Calculated properties

amorphous InGaZnO4 of low density (4.75 g/cm³), O atom (bonded to 1 In and 2 Ga; 3.88 Å from the defect) at an O vacancy holding one H (charge +1; as H on metal; the missing O was bonded to 2 In and 1 Zn; nearest metals In at 1.7 Å, In at 2.4 Å, Ga at 3.1 Å, Zn at 3.3 Å and In at 3.6 Å)
functional: r²SCAN
remark: not checked against measurements; a learned potential made the glass; without the cell's charged background, about 0.2 eV higher per unit of positive charge; with the core hole its sign may differ
initial-state contribution to the O 1s binding energy shift from the average over O atoms in the defect-free film: 0.08 eV
O 1s binding energy shift without final-state effects, relative to the same atom in the absence of the defect: -0.01 eV

In-Ga-Zn oxide (amorphous, 5:1:3 metal atomic ratio), O atom (neighbours In at 2.05 Å (which has 5 O), In at 2.10 Å (6 O), In at 2.12 Å (6 O)), quenched, defect-free, sample ID 3
functional: r²SCAN
remark: not checked against measurements; a learned potential made the glass
initial-state contribution to the O 1s binding energy shift from the average over O atoms in the defect-free film: -0.52 eV

amorphous In-Ga-Zn oxide (In:Ga:Zn = 1:3:6), O atom (bonded to 1 In, 1 Ga and 2 Zn; 2.91 Å from the defect) at an O vacancy holding one H (charge +1; as H on metal; the missing O was bonded to 1 Ga and 2 Zn; nearest metals Ga at 1.8 Å, Zn at 1.9 Å, Zn at 2.3 Å, Zn at 2.6 Å and Ga at 3.3 Å)
functional: r²SCAN
remark: not checked against measurements; a learned potential made the glass; without the cell's charged background, about 0.2 eV higher per unit of positive charge; with the core hole its sign may differ
initial-state contribution to the O 1s binding energy shift from the average over O atoms in the defect-free film: 0.81 eV
O 1s binding energy shift without final-state effects, relative to the same atom in the absence of the defect: 0.25 eV

amorphous indium-zinc oxide (1:5 In:Zn), O atom (bonded to 1 In and 3 Zn; 2.76 Å from the defect) at an O vacancy (charge +2; the missing O was bonded to 4 Zn; nearest metals Zn at 2.0 Å, Zn at 2.4 Å, Zn at 2.4 Å, Zn at 2.5 Å and Zn at 3.2 Å)
functional: r²SCAN
remark: not checked against measurements; a learned potential made the glass; includes a lasting rearrangement of the glass; without the cell's charged background, about 0.2 eV higher per unit of positive charge; with the core hole its sign may differ
initial-state contribution to the O 1s binding energy shift from the average over O atoms in the defect-free film: 0.20 eV
O 1s binding energy shift without final-state effects, relative to the same atom in the absence of the defect: 0.55 eV

amorphous In-Ga-Zn oxide (In:Ga:Zn = 3:1:1), O atom (bonded to 4 In; 3.76 Å from the defect) at an O vacancy (charge 0; the missing O was bonded to 3 In; nearest metals In at 1.7 Å, In at 2.0 Å, In at 2.6 Å, Zn at 3.3 Å and In at 3.6 Å)
functional: r²SCAN
remark: not checked against measurements; a learned potential made the glass; with the core hole its sign may differ
initial-state contribution to the O 1s binding energy shift from the average over O atoms in the defect-free film: 0.18 eV
O 1s binding energy shift without final-state effects, relative to the same atom in the absence of the defect: 0.09 eV

In-Ga-Zn oxide (amorphous, 3:1:2 metal atomic ratio), O atom (neighbours Ga at 1.87 Å (which has 4 O), In at 2.17 Å (5 O), In at 2.17 Å (5 O); 2.91 Å from the defect) at an O vacancy (charge +2; the missing O was bonded to 1 In, 1 Ga and 2 Zn; nearest metals Zn at 2.3 Å, In at 2.7 Å, Zn at 2.7 Å, Ga at 2.9 Å and Ga at 3.3 Å)
functional: r²SCAN
remark: not checked against measurements; a learned potential made the glass; without the cell's charged background, about 0.2 eV higher per unit of positive charge; with the core hole its sign may differ
initial-state contribution to the O 1s binding energy shift from the average over O atoms in the defect-free film: 0.22 eV
O 1s binding energy shift without final-state effects, relative to the same atom in the absence of the defect: 0.38 eV

In-Ga-Zn oxide (amorphous, 2:1:1 metal atomic ratio), O atom (bonded to 1 In, 2 Ga and 1 Zn; 2.79 Å from the defect) at an O vacancy holding one H (charge +1; as H on metal; the missing O was bonded to 2 In and 1 Ga; nearest metals In at 2.1 Å, In at 2.4 Å, Zn at 2.6 Å, Ga at 2.7 Å and Zn at 3.1 Å)
functional: r²SCAN
remark: not checked against measurements; a learned potential made the glass; without the cell's charged background, about 0.2 eV higher per unit of positive charge; with the core hole its sign may differ
initial-state contribution to the O 1s binding energy shift from the average over O atoms in the defect-free film: 0.86 eV
O 1s binding energy shift without final-state effects, relative to the same atom in the absence of the defect: 0.18 eV

amorphous indium-gallium oxide (1:5 In:Ga), O atom (bonded to 3 Ga; 3.82 Å from the defect) at interstitial H (charge -1; as H on metal; nearest metals Ga at 1.6 Å, Ga at 2.6 Å, Ga at 3.1 Å, Ga at 3.2 Å and Ga at 3.3 Å)
functional: r²SCAN
remark: not checked against measurements; a learned potential made the glass; usually not the lowest form at this charge; without the cell's charged background, about 0.2 eV higher per unit of positive charge; with the core hole its sign may differ
initial-state contribution to the O 1s binding energy shift from the average over O atoms in the defect-free film: -0.36 eV
O 1s binding energy shift without final-state effects, relative to the same atom in the absence of the defect: -0.62 eV